Computed values

* clean Mo(110) surface, surface Mo atom (bonded to H and 10 Mo, and to C of the adsorbate; level with the adsorbate-free surface's top heavy atom) beside the adsorbed product of the step OMe* → H2C=O* + H* (earlier: OMe is adsorbed alone), coverage 0.89 per nm²: r2SCAN+rVV10 (remark: the product may have lower forms) bond length Mo-H 2.07 Å, shortest bond length Mo-Mo 2.64 Å, longest bond length Mo-Mo 3.28 Å, bond length Mo-C (to the adsorbate) 2.27 Å